First-principles data

the gas-phase reaction Al(N(CH3)2)Cl2 → Al(CH3NCH2)Cl2 + H was studied in r2SCAN-D4//PBE0-D3(BJ) (remark: not checked against measurements), where its heat of reaction, ΔH, at 298 K equals 364.5 kJ/mol. NH<sub>2</sub>NH* → NH<sub>2</sub>N* + H* on Mo(321) was studied in r2SCAN+rVV10//rev-vdW-DF2 (remark: not checked against measurements), where its reaction energy with each species adsorbed separately equals -0.74 eV. (cyclopentadienyl)tris(dimethylamido)hafnium adsorbed on a full inhibitor layer of acetic acid (bound by AcOH + NH2* → C2H3O2* + NH3; 4.3 per nm²) on amorphous Si<sub>3</sub>N<sub>4</sub> surface with 4.3 NH<sub>2</sub> nm⁻² and 4.3 NH nm⁻² (supercell area 1.16 nm², p<sub>gas</sub> = 10 Pa) was studied in transition-state theory on rev-vdW-DF2//r2SCAN+rVV10 (remark: not checked against measurements; one patch of a glass that a learned potential made; the slab has a lower form; with estimated vibrations), where its base-10 logarithm of the equilibrium fractional coverage of the intact adsorbate at 250 °C, without reactions equals -8.7. Within r2SCAN on r2SCAN+rVV10 geometries, a surface N atom (bonded to 3 Ga, and to Mo of the adsorbate; 0.1 Å above the adsorbate-free surface's top heavy atom) beside reacted MoO2Cl2 (split into ClMoO2 (on Ga and N) and Cl (on Ga)) on bare GaN(10-10) (coverage 1.01 per nm²) (remark: other products may be lower) is found to have a N Bader charge (ground state) of -1.51 e and a net Bader charge of the core-ionized nitrogen atom, core-hole charge included of -1.30 e. a metal-ferroelectric-metal stack of (001)-oriented P4mm BaTiO<sub>3</sub> and Ag(001) electrodes at zero bias (16 cation planes thick, ending in TiO2 below and BaO above, fcc Ag strained to fit the film, abrupt single-domain model, polarized toward the top interface, planes counted from the interface that the polarization points away from) was studied in r2SCAN+rVV10 (remark: not checked against measurements), where its layer-averaged cation Bader charge (cation layer 1) equals 2.21 e, its layer-averaged cation Bader charge (cation layer 2) equals 1.57 e, its layer-averaged cation Bader charge (cation layer 3) equals 2.28 e, its layer-averaged cation Bader charge (cation layer 4) equals 1.56 e, its layer-averaged cation Bader charge (cation layer 5) equals 2.28 e and its layer-averaged cation Bader charge (cation layer 6) equals 1.56 e. Within B3LYP-D4/C-PCM, the second transition state in the aqueous cleavage of the Si-Si bond of SiH-Si across the dimer of a nine-atom cage cut from Si(100) and capped with H (a cluster model of silicon) by water (3 further explicit waters, in pure water, direct path with no adduct; at this point: 2 H transfers) is found to have a Si–Si(leaving group) distance of 3.948 Å and a magnitude of the imaginary frequency ν‡ of 1125 cm-1. An H atom (neighbours In at 1.85 Å (which has 4 O), In at 2.00 Å (4 O), In at 2.39 Å (5 O); nearest O at 2.55 and 2.58 Å) at an O vacancy holding one H (charge -1; as H on metal; the missing O was bonded to 4 In; nearest metals In at 1.7 Å, In at 2.2 Å, In at 2.3 Å, In at 2.6 Å and In at 3.7 Å) in amorphous 5:1:6 indium-gallium-zinc oxide was studied in HSE06 on r2SCAN geometries (remark: such values missed their lab check, which had only other elements; a learned potential made the glass; it may ionize in a larger cell; metals trap two of the electrons, and in HSE06 such forms are almost never as stable as charge +1), where its quadrupolar coupling C_Q(²H) equals 0.055 MHz and its electric field gradient asymmetry parameter equals 0.23. gaseous SiBr2I2 (name: dibromodiiodosilane) was studied in ωB97M-V//ωB97X-D3(BJ), where its vertical IP equals 9.65 eV.